Calculated properties

Calculations on *CH3C(O)2CHC(CH2)O → *CH3C(O)2CC(CH2)O + *H over Mo(111) with harmonic transition-state theory on optB88-vdW//rev-vdW-DF2 (remark: the same calculation in rev-vdW-DF2 missed its lab check on barriers) yield a log10 of the forward rate constant in s⁻¹ (200 °C) of 4.2, a log10 of the forward rate constant in s⁻¹ (300 °C) of 5.8, a log10 of the forward rate constant in s⁻¹ (400 °C) of 6.9 and a log10 of the backward rate constant in s⁻¹ (300 °C, per site at unit coverages) of 4.4.
With harmonic transition-state theory on optB88-vdW//rev-vdW-DF2, we obtain for the dissociation of adsorbed CH2NC(CH3)NCH into adsorbed CHNC(CH3)NCH and H on the Al/Co-terminated CoAl(110) surface (remark: the same calculation in rev-vdW-DF2 missed its lab check on barriers) a log10 of the forward rate constant in s⁻¹ (200 °C) of 10.1, a log10 of the forward rate constant in s⁻¹ (300 °C) of 10.6, a log10 of the forward rate constant in s⁻¹ (400 °C) of 11.0 and a log10 of the backward rate constant in s⁻¹ (300 °C, per site at unit coverages) of 7.2.
With harmonic transition-state theory on rev-vdW-DF2, we obtain for the decomposition of the ZnF adsorbate to Zn and F adatoms on iridium (111) (remark: this method missed its lab check on barriers) a log10 of the forward rate constant in s⁻¹ (200 °C) of 3.1, a log10 of the forward rate constant in s⁻¹ (300 °C) of 4.5, a log10 of the forward rate constant in s⁻¹ (400 °C) of 5.6 and a log10 of the backward rate constant in s⁻¹ (300 °C, per site at unit coverages) of 11.9.
With harmonic transition-state theory on RPBE//rev-vdW-DF2, we obtain for the reaction Al(CH3CH(CH2)CH3)2I* → Al(CH3CH(CH2)CH3)2* + I* on Al-terminated Al3Ta(110) (remark: a lower path, on which other bonds change too, may exist) a log10 of the forward rate constant in s⁻¹ (200 °C) of 6.7, a log10 of the forward rate constant in s⁻¹ (300 °C) of 7.8, a log10 of the forward rate constant in s⁻¹ (400 °C) of 8.6, a log10 of the backward rate constant in s⁻¹ (300 °C, per site at unit coverages) of 7.1 and a log10 of the reaction probability per collision from the gas (300 °C) of -9.8.